Computed values

CH3 on Si(111) at +0.5% strain was studied in our DFT code (r²SCAN), where its surface ionization potential equals 3.85 eV and its vacuum level relative to the conduction band minimum equals 3.12 eV.

⅓ H + ⅓ I + ⅓ SiH3 on Si(111) at −2.5% strain was studied in our DFT code (r²SCAN), where its surface ionization potential equals 4.68 eV and its vacuum level relative to the conduction band minimum equals 4.22 eV.

diamond (111) terminated with 2/3 H and 1/3 NH2 under +3% strain was studied in our DFT code (r²SCAN), where its surface ionization potential equals 3.55 eV and its vacuum level relative to the conduction band minimum equals -0.642 eV.

Within our DFT code (r²SCAN), ⅓ As + ⅓ H + ⅓ Sb on Si(111) at +1.4% strain is found to have a surface ionization potential of 5.06 eV and a vacuum level relative to the conduction band minimum of 4.40 eV.

Within our DFT code (r²SCAN), the −2.3% strained C-terminated 3C-SiC(111) surface functionalized with ⅔ CN and ⅓ As is found to have a surface ionization potential of 9.94 eV and a vacuum level relative to the conduction band minimum of 8.40 eV.

Within VASP (HSE06), the (111) surface of diamond strained by −2% and fully terminated with equal numbers of chlorine, fluorine and hydrogen atoms is found to have a surface ionization potential of 6.66 eV and a vacuum level relative to the conduction band minimum of 1.32 eV.

Within our DFT code (r²SCAN), 1:1:1 Br/H/OLi-terminated 3C-SiC(111) (Si face, −0.5% strain) is found to have a surface ionization potential of 4.63 eV.

Within VASP (HSE06), ⅔ CN + ⅓ I on the Si face of 3C-SiC(111) at −2% strain is found to have a surface ionization potential of 9.08 eV and a vacuum level relative to the conduction band minimum of 6.97 eV.

CF3/As-modified Ge(111) (θ_CF3 = 2/3, θ_As = 1/3) was studied in HSE06 hybrid DFT, where its surface ionization potential equals 6.20 eV.

Within HSE06 hybrid DFT, Si(111) terminated with 2/3 ML CN and 1/3 ML CF3 under −2% strain is found to have a surface ionization potential of 8.59 eV and a vacuum level relative to the conduction band minimum of 7.68 eV.

Within VASP (HSE06), Ge(111) terminated with 2/3 ML CH3 and 1/3 ML CN under +1% strain is found to have a surface ionization potential of 5.56 eV.

Within our DFT code (r²SCAN), ⅔ P + ⅓ CN on Si(111) is found to have a surface ionization potential of 7.34 eV and a vacuum level relative to the conduction band minimum of 6.58 eV.

⅔ CN + ⅓ Sb on the Si face of 3C-SiC(111) at −0.5% strain was studied in HSE06 hybrid DFT, where its surface ionization potential equals 9.74 eV and its vacuum level relative to the conduction band minimum equals 7.54 eV.

the Si-polar 3C-SiC(111) surface with 2/3 ML of F and 1/3 ML of Cl at a strain of +2% was studied in HSE06 hybrid DFT, where its surface ionization potential equals 8.18 eV.

the −3% strained Si-terminated 3C-SiC(111) surface functionalized with ⅔ CN and ⅓ As was studied in HSE06 hybrid DFT, where its surface ionization potential equals 10.1 eV and its vacuum level relative to the conduction band minimum equals 8.08 eV.

Si(111) with mixed H/P/SH termination (1/3 ML each) under −1% strain was studied in our DFT code (r²SCAN), where its surface ionization potential equals 5.10 eV and its vacuum level relative to the conduction band minimum equals 4.44 eV.